At the r²SCAN level, Al2PtW4Nb in Pm shows a density of states within about 0.2 eV of the Fermi level of 0.522 states/eV per atom.
At the r²SCAN level, VZn2Se4 in I-4 shows a density of states within about 0.2 eV of the Fermi level of 0.323 states/eV per atom, a spin polarisation near the Fermi level of 100 % and a largest spin moment on one atom of 1.249 μB.
According to HSE, WHfSe4 in P2/m has a density of states within about 0.2 eV of the Fermi level of 0.422 states/eV per atom.
According to PBEsol+SOC, Co3RhSc4 in P4/mmm (remark: doubtful: the average over energy may be far from the value at the Fermi level itself, and can even change the other way) has a density of states within about 0.2 eV of the Fermi level of 0.475 states/eV per atom.
At the DFT-LDA level, CuPt5Co4 in P4/mmm shows a density of states within about 0.2 eV of the Fermi level of 1.044 states/eV per atom, a spin polarisation near the Fermi level of -49.56 %, a shear modulus (Hill average) of 122.7 GPa, a Young's modulus (Hill average) of 319.1 GPa, an elastic constant C11 of 479.3 GPa and an elastic constant C12 of 134.6 GPa.
According to AM05, PbFe in P6/mmm (spins up-up-down) has a density of states within about 0.2 eV of the Fermi level of 1.256 states/eV per atom, a spin polarisation near the Fermi level of 8.83 %, a largest spin moment on one atom of 1.981 μB and an energy relative to the parallel start of 168.3 meV per Fe atom.
According to GGA-PBEsol, VTiCSi in P-3m1 (-2.4% uniaxial strain along [0001], other dimensions held) has a density of states within about 0.2 eV of the Fermi level of 0.414 states/eV per atom, an energy relative to the unstrained cell of 7.813 meV/atom and a uniaxial stress, positive in tension of -9.268 GPa.
At the rev-vdW-DF2 level, α-CTa2 (at 7.5 GPa) shows a density of states within about 0.2 eV of the Fermi level of 0.232 states/eV per atom and a mean Fermi velocity of 4.649 10⁵ m/s.
According to DFT-LDA, tin carbide (SnC) in P21/m (at 2.5 GPa) has a density of states within about 0.2 eV of the Fermi level of 0.304 states/eV per atom.
According to PBEsol+SOC, CuMo2Ti in P4mm has a density of states within about 0.2 eV of the Fermi level of 0.924 states/eV per atom and a mean Fermi velocity of 2.458 10⁵ m/s.
At the r²SCAN level, V2CrCN2 in I4/mmm (remark: not the ground state; doubtful) shows a density of states within about 0.2 eV of the Fermi level of 0.548 states/eV per atom, a spin polarisation near the Fermi level of -57.32 % and a largest spin moment on one atom of 2.386 μB.
According to GGA-PBEsol, Fe5Co4Ni in P4/mmm has a density of states within about 0.2 eV of the Fermi level of 0.974 states/eV per atom, a spin polarisation near the Fermi level of -70.80 % and a largest spin moment on one atom of 2.715 μB.